Calculated properties

formula & space group & system & functional & remark & initial-state C 1s ΔBE referenced to the defect-free host (1 atom, distance to defect center 2.0 Å, algebraic minimum over 2 nonequivalent sites at that distance) [eV] & carbon 1s initial-state chemical shift in binding energy, referenced to the perfect lattice and averaged over the 2 atoms in the higher-valued of 2 distinct sets lying 2.0 Å from the centre of the defect [eV] & C 1s XPS binding energy shift from the pristine host (initial-state approximation, one atom 2.4 Å away from the defect center) [eV] & C 1s XPS binding energy shift from the pristine host (initial-state approximation, one atom 3.0 Å away from the defect center) [eV] & initial-state Si 2p BE shift vs. the perfect crystal (avg. of 2 atoms, 3.0 Å from defect center) [eV] & initial-state Si 2p core-level binding energy shift relative to the pristine crystal, averaged over 2 atoms at 3.2 Å from the defect center (lower value of 2 inequivalent site types at that distance) [eV] \\
\hline
4H-SiC & P63mc & vanadium (V, which isn't a vacancy) on Si's site next to interstitial F, 4H polytype, charge +2, on the Si site with 4 C at 1.88 to 1.89 Å & r2SCAN & such values missed their lab check & 1.07 & 1.15 & 2.49 & 2.32 & 0.79 & 1.02 \\